Calculated properties

## amorphous gallium-zinc oxide (1:5 Ga:Zn), O atom (neighbours Zn at 1.93 Å (which has 4 O), Zn at 1.93 Å (4 O), Zn at 1.93 Å (4 O); 3.76 Å from the defect) at an O vacancy holding one H (charge +1; as H on metal; the missing O was bonded to 1 Ga and 2 Zn; nearest metals Ga at 1.7 Å, Zn at 1.9 Å, Zn at 2.1 Å, Ga at 3.2 Å and Zn at 3.2 Å)
HSE06 ΔSCF on r2SCAN geometries results
remark: not checked against measurements; a learned potential made the glass; without the cell's charged background, about 0.2 eV higher per unit of positive charge
core-electron binding energy shift ΔCEBE of O 1s from the O mean in the defect-free film: -0.66 eV

## a-Al2O3/a-InGaZnO4 stack, O atom (bonded to 1 W at 1.82 Å, 1 Ga at 1.94 Å and 1 In at 2.40 Å; bonded to the added W; 2.5 Å into the amorphous InGaZnO4 from the interface) at W on Ga's site with added F (charge +2; at the interface) in a stack
r2SCAN ΔSCF on HSE06 geometries results
remark: atoms' shifts narrowly missed their lab check; one small model of the interface; includes a wider rearrangement of the stack; atoms move off their sites
EB(O 1s, with defect) − EB(O 1s, same atom without defect): 1.58 eV

## amorphous Ga-Zn oxide (Ga:Zn = 1:1), O atom (neighbours Ga at 1.87 Å (which has 4 O), Ga at 1.93 Å (4 O), Zn at 1.97 Å (3 O), Ga at 2.19 Å (5 O); 3.08 Å from the defect) at interstitial H (charge -1; as H on metal; nearest metals Zn at 1.6 Å, Zn at 2.2 Å, Zn at 2.4 Å, Zn at 2.8 Å and Ga at 2.8 Å)
LAK ΔSCF on r2SCAN geometries results
remark: not checked against measurements; a learned potential made the glass; usually not the lowest form at this charge; includes a lasting rearrangement of the glass; without the cell's charged background, about 0.2 eV higher per unit of positive charge
core-electron binding energy shift ΔCEBE of O 1s from the O mean in the defect-free film: 0.62 eV

## ordered Hf0.5Zr0.5O2 (#7), defect pair of a magnesium atom occupying a hafnium lattice site and a lanthanum atom occupying a hafnium lattice site (Mg_Hf–La_Hf), polar orthorhombic phase, Hf and Zr in alternate (001) planes, charge -1, atom: O with 1 O at 1.51 Å, 1 Hf at 2.18 Å, 1 Mg at 2.23 Å and 1 Zr at 2.38 Å, 2.2 Å from the defect
HSE06 ΔSCF on r2SCAN geometries results
remark: such values missed their lab check
oxygen 1s core-electron binding energy minus its value at the same site in the defect-free lattice: 2.63 eV
O 1s core-level binding energy shift relative to the average over O sites in the perfect crystal: 2.39 eV

## hydroxylated monoclinic HfO2(-111), with 2.3 terminal OH, 2.3 bridging OH and 2.3 H2O per nm², O atom (bonded to O and 2 Hf of the surface) of adsorbed atomic O, coverage 0.76 per nm²
HSE06 ΔSCF on r2SCAN+rVV10 geometries results
remark: not checked against measurements; less sure, as electrons probably drifted into a level that the hole pulls down
EB(O 1s) − EB(O 1s of O bonded to 2 H in gas-phase H2O): -2.72 eV

## a-Al2O3/a-In3GaZn2O8 stack, O atom (bonded to 3 Al at 1.77 to 1.81 Å; 2.7 Å from the defect's centre; 1.1 Å into the amorphous Al2O3 from the interface) at an O vacancy (charge +2; 1.1 Å into the amorphous In3GaZn2O8 from the interface) in a stack
PBEsol ΔSCF on HSE06 geometries results
remark: atoms' shifts narrowly missed their lab check; one small model of the interface; includes a wider rearrangement of the stack
core-level shift (CLS) of O 1s from its mean binding energy inside the pristine (defect-free) amorphous Al2O3: 1.31 eV
initial-state (IS) core-level shift ΔEIS of O 1s, with the mean binding energy inside the defect-free amorphous Al2O3 taken as zero: 1.32 eV
total minus initial-state O 1s BE shift, both measured from the mean line inside the amorphous Al2O3 with the defect absent: -0.01 eV

## a-SiO2/a-InGaZnO4 stack, O atom (bonded to 1 H at 0.96 Å, 1 Zn at 2.11 Å and 2 In at 2.16 to 2.25 Å; bonded to the added H; 2.1 Å into the amorphous InGaZnO4 from the interface) at a Ga vacancy with added 3 H (charge 0; 3.0 Å into the amorphous InGaZnO4 from the interface) in a stack
PBEsol ΔSCF on HSE06 geometries results
remark: atoms' shifts narrowly missed their lab check; one small model of the interface; includes a wider rearrangement of the stack; an unsure alignment; atoms move off their sites
core-level shift (CLS) of O 1s from its mean binding energy inside the pristine (defect-free) amorphous InGaZnO4: 1.58 eV
initial-state (IS) core-level shift ΔEIS of O 1s, with the mean binding energy inside the defect-free amorphous InGaZnO4 taken as zero: 0.77 eV
total minus initial-state O 1s BE shift, both measured from the mean line inside the amorphous InGaZnO4 with the defect absent: 0.81 eV

## interface model of orthorhombic Hf0.5Zr0.5O2(100) on a-SiO2, O atom (bonded to 2 Si at 1.62 to 1.64 Å with an angle of 114°; 2.5 Å from the defect's centre; 4.4 Å into the amorphous SiO2 from the interface) at an O vacancy (charge 0; 5.7 Å into the amorphous SiO2 from the interface) in a stack
r2SCAN ΔSCF on HSE06 geometries results
remark: atoms' shifts narrowly missed their lab check; one small model of the interface; the alloy is an ordered stand-in; includes this model's interface dipole
oxygen 1s binding-energy shift relative to the mean line inside defect-free orthorhombic Hf0.5Zr0.5O2: 1.35 eV

## TiN(001)/m-HfO2(010)/TiN(001) stack, O atom (bonded to 2 Hf at 2.00 to 2.09 Å and 1 Ti at 2.02 Å; 2.7 Å from the defect's centre; 2.0 Å into the monoclinic HfO2(010) from the electrode's outer plane) at an O vacancy (2.2 Å into the monoclinic HfO2(010) from the electrode's outer plane) in a stack
r2SCAN ΔSCF results
remark: atoms' shifts narrowly missed their lab check; one small model of the interface; the stack has a lower, rebuilt form
EB(O 1s, with defect) − EB(O 1s, same atom without defect): -0.04 eV

## amorphous indium-gallium oxide (1:5 In:Ga), O atom (neighbours Ga at 1.87 Å (which has 4 O), Ga at 1.88 Å (5 O), Ga at 1.91 Å (5 O)), quenched sample no. 7, free of defects
LAK ΔSCF on r2SCAN geometries results
remark: not checked against measurements; a learned potential made the glass
core-electron binding energy shift ΔCEBE of O 1s from the O mean in the defect-free film: 0.63 eV

## cubic Sc2O3, defect pair of an interstitial hydrogen atom and a magnesium atom occupying a scandium lattice site (H_i–Mg_Sc), charge 0, on the Sc site with 6 O at 2.08 to 2.16 Å, atom: O with 3 Sc at 2.05 to 2.13 Å and 1 Mg at 2.09 Å, 2.1 Å from the defect
HSE06 ΔSCF on r2SCAN geometries results
remark: such values missed their lab check
O 1s core-electron binding energy shift (ΔCEBE) relative to the pristine lattice: -0.30 eV

## ZrO2/SiO2 (IL)/Si(001), O atom (bonded to 2 Si at 1.64 to 1.67 Å with an angle of 141°; 3.4 Å from the defect's centre; 1.0 Å into the amorphous SiO2 from the Si/SiO2 interface at the channel's upper face) at a Si dangling bond (backed by three Si) (charge 0; spin moment 1 μB; 0.6 Å into the Si from the Si/SiO2 interface at the channel's upper face) in a stack
HSE06 ΔSCF results
remark: atoms' shifts narrowly missed their lab check; one small model of the interface; the mean of any spin-split line
EB(O 1s, with defect) − EB(O 1s, same atom without defect): -0.01 eV

## In-Ga-Zn oxide (amorphous, 1:2:1 metal atomic ratio), O atom (of a hydroxyl; neighbours In at 2.17 Å (which has 6 O), In at 2.21 Å (6 O), In at 2.63 Å (5 O); H at 0.972 Å; 0.97 Å from the defect) at an O vacancy with two H 2.2 and 4.7 Å away (charge +2; as one H on metal and a hydroxyl; the missing O was bonded to 2 In, 1 Ga and 1 Zn; the metals nearest to the vacant site are Zn at 2.0 Å, Ga at 2.1 Å, In at 2.5 Å, In at 2.9 Å and Ga at 3.2 Å)
LAK ΔSCF on r2SCAN geometries results
remark: a learned potential made the glass; without the cell's charged background, about 0.2 eV higher per unit of positive charge
core-electron binding energy shift ΔCEBE of O 1s from the O mean in the defect-free film: 1.58 eV

## amorphous gallium-zinc oxide (5:1 Ga:Zn), O atom (of a hydroxyl; neighbours Ga at 2.03 Å (which has 4 O), Ga at 2.10 Å (5 O), Zn at 2.36 Å (5 O); H at 0.981 Å; 0.98 Å from the defect) at interstitial H (charge +1; as a hydroxyl; nearest metals Ga at 2.4 Å, Ga at 2.4 Å, Ga at 2.5 Å, Ga at 2.9 Å and Zn at 3.1 Å)
LAK ΔSCF on r2SCAN geometries results
remark: a learned potential made the glass; without the cell's charged background, about 0.2 eV higher per unit of positive charge
core-electron binding energy shift ΔCEBE of O 1s from the O mean in the defect-free film: 1.46 eV

## a-ZrO2/a-Al2O3 stack, O atom (bonded to 4 Zr at 2.04 to 2.30 Å; 2.4 Å from the defect's centre; 6.0 Å into the amorphous ZrO2 from the other interface) at an O vacancy (charge +1; spin moment 1 μB; 5.7 Å into the amorphous ZrO2 from the interface) in a stack
r2SCAN ΔSCF on HSE06 geometries results
remark: atoms' shifts narrowly missed their lab check; one small model of the interface; the mean of any spin-split line
core-level shift (CLS) of O 1s from its mean binding energy inside the pristine (defect-free) amorphous ZrO2: 0.86 eV

## bare Cu(111), O atom (bonded to H and Si, and to Cu of the surface) of intact adsorbed SiMe3(OH), coverage 1.14 per nm²
r2SCAN ΔSCF on r2SCAN+rVV10 geometries results
remark: not checked against measurements
core-level O 1s binding-energy shift (relative to O bonded to H and Si in gaseous SiMe3(OH), after adding the adsorbate-free surface's work function): -0.88 eV
initial-state part of the O 1s shift (relative to O bonded to H and Si in gaseous SiMe3(OH), after adding the adsorbate-free surface's work function): 1.93 eV
final-state (screening) part of the O 1s shift (relative to O bonded to H and Si in gaseous SiMe3(OH), after adding the adsorbate-free surface's work function): -2.81 eV

## In-Ga-Zn oxide (amorphous, 1:3:6 metal atomic ratio), O atom (of a hydroxyl; neighbours Zn at 1.95 Å (which has 3 O), Zn at 2.00 Å (4 O), Zn at 2.22 Å (5 O); H at 0.976 Å; 0.98 Å from the defect) at interstitial H (charge -1; as a hydroxyl; nearest metals Zn at 2.4 Å, Ga at 2.4 Å, Zn at 2.5 Å, Zn at 2.6 Å and Ga at 2.6 Å)
HSE06 ΔSCF on r2SCAN geometries results
remark: a learned potential made the glass; metals trap two of the electrons, and in HSE06 such forms are almost never as stable as charge +1; includes a lasting rearrangement of the glass; without the cell's charged background, about 0.2 eV higher per unit of positive charge
core-electron binding energy shift ΔCEBE of O 1s from the O mean in the defect-free film: 0.56 eV

## amorphous In-Zn oxide (In:Zn = 1:5), O atom (neighbours Zn at 1.96 Å (which has 5 O), Zn at 2.00 Å (4 O), In at 2.10 Å (5 O), In at 2.35 Å (6 O)), defect-free, quenched sample 6
r2SCAN ΔSCF results
remark: not checked against measurements; a learned potential made the glass
core-electron binding energy shift ΔCEBE of O 1s from the O mean in the defect-free film: -0.25 eV

## amorphous InGaZnO4 of low density (5.53 g/cm³), O atom (of those within 4 Å) whose 1s level changes most at an O vacancy (charge +2)
r2SCAN ΔSCF results
remark: not checked against measurements; a learned potential made the glass; without the cell's charged background, about 0.2 eV higher per unit of positive charge; some sites include a lasting rearrangement of the glass
site-averaged O 1s CLS (33 sites, site BE minus mean O BE in the defect-free film): 0.44 eV
minimum ΔEB(O 1s) over 33 sites, referenced to the mean for O in the defect-free film: -0.92 eV
Eb(O 1s, highest of 33 sites) − Eb(O 1s, defect-free film mean): 1.53 eV
mean core-level binding-energy shift ΔEB of O 1s (3 sites bonded to 1 Ga and 3 Zn, zero at the O average of the defect-free film): 0.77 eV

## monoclinic HfO2(001) on amorphous SiO2, O atom (bonded to 2 Hf at 1.92 to 1.95 Å with an angle of 131°; 5.0 Å from the defect's centre; 0.2 Å into the monoclinic HfO2 from the interface) at interstitial H (charge -1; 1.5 Å into the amorphous SiO2 from the interface) in a stack
HSE06 ΔSCF results
remark: atoms' shifts narrowly missed their lab check; one small model of the interface; atoms move off their sites
O 1s core-level shift (CLS) referenced to the mean binding energy within the m-HfO2 in the absence of the defect: -1.49 eV

## Al2O3/GaN(0001) interface, O atom (bonded to 3 Al at 1.81 to 1.88 Å; 5.4 Å from the defect's centre; 3.2 Å into the amorphous Al2O3 from the interface at the Ga face (0001) of GaN) at an O vacancy (charge 0; 1.1 Å into the amorphous Al2O3 from the interface at the Ga face (0001) of GaN) in a stack
PBEsol ΔSCF on HSE06 geometries results
remark: atoms' shifts narrowly missed their lab check; one small model of the interface; the glass has partly ordered; not converged with the cell's size
EB(O 1s, with defect) − EB(O 1s, same atom without defect): -0.13 eV
O 1s initial-state shift referenced to the same atom without the defect: -0.15 eV

## amorphous In-Ga-Zn oxide (In:Ga:Zn = 2:3:1), O atom (neighbours Ga at 1.86 Å (which has 4 O), In at 2.13 Å (5 O), In at 2.14 Å (6 O); 3.25 Å from the defect) at an O vacancy (charge +2; the missing O was bonded to 2 In and 1 Ga; nearest metals In at 2.1 Å, In at 2.4 Å, Ga at 2.8 Å, Ga at 3.1 Å and Zn at 3.3 Å)
HSE06 ΔSCF on r2SCAN geometries results
remark: not checked against measurements; a learned potential made the glass; includes a lasting rearrangement of the glass; without the cell's charged background, about 0.2 eV higher per unit of positive charge
core-electron binding energy shift ΔCEBE of O 1s from the O mean in the defect-free film: -0.45 eV

## Hf0.5Zr0.5O2/SiO2 (IL)/Si(001), O atom (bonded to 1 H at 0.98 Å, 2 Hf at 2.19 to 2.48 Å and 1 Zr at 2.32 Å; bonded to the added H; 2.1 Å into the amorphous Hf0.5Zr0.5O2 from the SiO2/Hf0.5Zr0.5O2 interface nearest the channel's lower face) at interstitial H (charge +1; 1.4 Å into the amorphous Hf0.5Zr0.5O2 from the SiO2/Hf0.5Zr0.5O2 interface nearest the channel's lower face) in a stack
PBEsol ΔSCF on HSE06 geometries results
remark: atoms' shifts narrowly missed their lab check; one small model of the interface; a final state kept from drawing electrons into an empty level; includes this model's interface dipole
O 1s CLS vs. the average BE in the interior of the defect-free a-SiO2 layer atop the channel: 0.02 eV
O 1s initial-state shift relative to the mean line in the amorphous SiO2 atop the channel, without the defect: 0.63 eV
screening contribution to the O 1s CLS vs. the mean line in defect-free amorphous SiO2 on the upper face of the channel: -0.61 eV

## Al2O3/Ga-terminated GaAs(001), O atom (bonded to 1 Al at 1.78 Å and 2 Ga at 1.87 to 2.08 Å; 2.1 Å from the defect's centre; 0.4 Å into the amorphous Al2O3 from the interface) at a Ga dangling bond (backed by two As and one O) (charge -1; 0.1 Å into the GaAs from the interface) in a stack
r2SCAN ΔSCF on HSE06 geometries results
remark: atoms' shifts narrowly missed their lab check; one small model of the interface
core-level shift (CLS) of O 1s from its mean binding energy inside the pristine (defect-free) amorphous Al2O3: -2.10 eV

## nitrided SiO2 film on the polar 4H-SiC surfaces, O atom (bonded to 1 H at 1.02 Å and 1 Si at 1.58 Å with an angle of 109°; bonded to the added H; 1.3 Å into the amorphous SiO2 from the interface at the C face (000-1) of 4H-SiC) at interstitial H (charge -1; 0.5 Å into the amorphous SiO2 from the interface at the C face (000-1) of 4H-SiC) in a stack
HSE06 ΔSCF results
remark: atoms' shifts narrowly missed their lab check; one small model of the interface; its carriers may lie in a trap of the stack's own; the H stays a proton, with its electrons on the stack's own atoms
core-level shift (CLS) of O 1s from its mean binding energy inside the pristine (defect-free) amorphous SiO2: -2.39 eV

## amorphous gallium-zinc oxide (2:1 Ga:Zn), O atom (neighbours Ga at 1.83 Å (which has 4 O), Ga at 1.87 Å (4 O), Zn at 1.94 Å (3 O); 2.61 Å from the defect) at interstitial H (charge -1; as H on metal; nearest metals Zn at 1.6 Å, Zn at 1.7 Å, Zn at 2.8 Å, Ga at 3.0 Å and Zn at 3.1 Å)
LAK ΔSCF on r2SCAN geometries results
remark: not checked against measurements; a learned potential made the glass; usually not the lowest form at this charge; without the cell's charged background, about 0.2 eV higher per unit of positive charge
core-electron binding energy shift ΔCEBE of O 1s from the O mean in the defect-free film: 0.12 eV

## Si(001) with an overlayer of HfO2, O atom (bonded to 3 Hf at 2.03 to 2.14 Å; 2.8 Å from the defect's centre; 7.2 Å into the amorphous HfO2 from the interface) at an O vacancy (charge 0; 6.6 Å into the amorphous HfO2 from the interface) in a stack
HSE06 ΔSCF results
remark: atoms' shifts narrowly missed their lab check; one small model of the interface
core-level shift (CLS) of O 1s from its mean binding energy inside the pristine (defect-free) amorphous HfO2: -0.31 eV

## amorphous indium-zinc oxide (1:1 In:Zn), O atom (of those within 4 Å) whose 1s level changes most at an O vacancy (charge 0)
r2SCAN ΔSCF results
remark: not checked against measurements; a learned potential made the glass; some sites may ionize in a larger cell; some sites aren't minima in HSE06; some sites include a lasting rearrangement of the glass
mean core-level binding-energy shift ΔEB of O 1s (7 sites bonded to 1 In and 3 Zn, zero at the O average of the defect-free film): 0.15 eV

## amorphous indium-zinc oxide (5:1 In:Zn), O atom (of a hydroxyl; neighbours In at 2.16 Å (which has 6 O), In at 2.25 Å (5 O); H at 0.981 Å; 0.98 Å from the defect) at interstitial H (charge +1; as a hydroxyl; nearest metals In at 2.6 Å, In at 2.6 Å, In at 2.6 Å, In at 2.8 Å and In at 3.4 Å)
LAK ΔSCF on r2SCAN geometries results
remark: a learned potential made the glass; without the cell's charged background, about 0.2 eV higher per unit of positive charge
core-electron binding energy shift ΔCEBE of O 1s from the O mean in the defect-free film: 1.45 eV

## hydroxylated wurtzite ZnO(0001), with 5.6 bridging OH per nm², O atom (bonded to C, and to Zn of the surface; accepting an H bond from O) of intact adsorbed HCOOH, coverage 0.92 per nm²
r2SCAN ΔSCF on r2SCAN+rVV10 geometries results
remark: not checked against measurements; the slab has an unscreened polarization field; at best metastable, as a reacted form is lower; a bond of the surface opens
ΔBE(O 1s) vs. O bonded to C in HCOOH(g): -4.48 eV
initial-state contribution to the O 1s core-level shift relative to O bonded to C in gas-phase HCOOH: -2.37 eV
O 1s BE shift due to final-state effects, referenced to O bound to C in HCOOH vapor: -2.11 eV

## amorphous Ta2O5 with a surface OH density of 4.7 nm⁻², O atom (in C2H3O2; bonded to C, and to Ta of the surface) of reacted acetic acid (split into C2H3O2 (on Ta) and H (on O)), 0.79 nm⁻² coverage
PBEsol ΔSCF on r2SCAN+rVV10 geometries results
remark: not checked against measurements; one small patch, and a learned potential made the glass; the surface is metastable, as it has a lower form; other products may be lower
ΔBE(O 1s) vs. O bonded to C in AcOH(g): -1.80 eV

## orthorhombic Hf0.5Zr0.5O2(100) on amorphous Al2O3, O atom (bonded to 2 Al at 1.85 to 1.94 Å, 1 Hf at 2.29 Å and 1 Zr at 2.34 Å; 2.4 Å from the defect's centre; 0.3 Å into the amorphous Al2O3 from the interface) at an O vacancy (charge 0; at the interface) in a stack
HSE06 ΔSCF results
remark: atoms' shifts narrowly missed their lab check; one small model of the interface; the alloy is an ordered stand-in
EB(O 1s, with defect) − EB(O 1s, same atom without defect): -0.01 eV